At the DD-PBE0 level, one H sitting in an O vacancy of amorphous In-Sn oxide having In:Sn = 5:1 (Fermi level at the conduction band minimum, against ½O2 and ½H2) (remark: a learned potential made the glass; not checked against measurements) shows a standard deviation over sites of the formation energy (charge +1) of 0.48 eV.
At the DFT-HSE06 level, V_OH defect (one H inside an O vacancy) in a-Ga-Sn-Zn-O with Ga:Sn:Zn = 1:2:4 (Fermi level at the conduction band minimum, against ½O2 and ½H2) (remark: a learned potential made the glass; not checked against measurements; some of its traps are shallow in r2SCAN, and may ionise in a larger cell; at some sites another trap is over 1 eV lower) shows a standard deviation over sites of the formation energy (charge -1) of 0.41 eV.
At the DFT-r2SCAN level, vacant O site in amorphous Ga–Sn oxide (Ga:Sn = 1:1) (Fermi level at the conduction band minimum, against ½O2) (remark: a learned potential made the glass; not checked against measurements) shows a standard deviation over sites of the formation energy (charge +2) of 0.82 eV.
According to DFT-r2SCAN, interstitial H in amorphous In-Ga-Sn-Zn oxide (In:Ga:Sn:Zn = 2:1:1:2) (Fermi level at the conduction band minimum, against ½H2) (remark: a learned potential made the glass; not checked against measurements) has a standard deviation over sites of the formation energy (charge +1) of 0.22 eV and a standard deviation over sites of the formation energy (charge -1, counting only the hydride at -1) of 0.27 eV.
According to HSE06 (relaxed in HSE06), nitrogen substituting for oxygen in amorphous indium gallium zinc oxide (In:Ga:Zn = 2:3:1) (Fermi level at the conduction band minimum, against ½N2 and ½O2) (remark: a learned potential made the glass; not checked against measurements, and a related check on crystals missed) has a standard deviation over sites of the formation energy (charge +1) of 0.52 eV.
At the DD-PBE0 level, vacant O site in amorphous In–W–Zn oxide (In:W:Zn = 3:1:2) (Fermi level at the conduction band minimum, against ½O2) (remark: a learned potential made the glass; not checked against measurements; single trapped electrons weren't searched, and may be lower in hybrids) shows a standard deviation over sites of the formation energy (charge +2) of 0.50 eV.
At the HISS level, vacant O site in amorphous In–Al oxide (In:Al = 2:1) (Fermi level at the conduction band minimum, against ½O2) (remark: a learned potential made the glass; not checked against measurements) shows a standard deviation over sites of the formation energy (charge +2) of 0.67 eV.
According to DFT-HSE06, interstitial Cl in amorphous Ga-Zn oxide (Ga:Zn = 2:1) (Fermi level at the conduction band minimum, against ½Cl2) (remark: a learned potential made the glass; not checked against measurements) has a standard deviation over sites of the formation energy (charge -1) of 0.51 eV.
According to DFT-r2SCAN, an O vacancy in amorphous In-Sn-Zn oxide (In:Sn:Zn = 4:1:1) (Fermi level at the conduction band minimum, against ½O2) (remark: a learned potential made the glass; not checked against measurements; some of its traps are shallow in r2SCAN, and may ionise in a larger cell; at some sites another trap is over 1 eV lower) has a standard deviation over sites of the formation energy (charge 0) of 0.54 eV.
According to DFT-r2SCAN, an O vacancy holding one H in amorphous In-Ga-Mg oxide (In:Ga:Mg = 1:1:1) (Fermi level at the conduction band minimum, against ½O2 and ½H2) (remark: a learned potential made the glass; not checked against measurements; some of its traps are shallow in r2SCAN, and may ionise in a larger cell) has a standard deviation over sites of the formation energy (charge -1) of 0.55 eV.
At the HSE06 (relaxed in HSE06) level, hydrogen interstitial defect in amorphous In-Ga-Zn oxide of metal composition In:Ga:Zn = 5:1:6 (Fermi level at the conduction band minimum, against ½H2) (remark: a learned potential made the glass; not checked against measurements) shows a standard deviation over sites of the formation energy (charge +1) of 0.20 eV.
At the DD-PBE0 level, vacant O site in amorphous In–Mg oxide (In:Mg = 5:1) (Fermi level at the conduction band minimum, against ½O2) (remark: a learned potential made the glass; not checked against measurements; some of its traps are shallow in r2SCAN, and may ionise in a larger cell) shows a standard deviation over sites of the formation energy (charge 0) of 0.41 eV.